{"formula": "Nb4CN2", "sg": "I-4m2", "xc": "PET-MAD-S 1.6 (machine-learned potential)", "bulk modulus [GPa]": 238}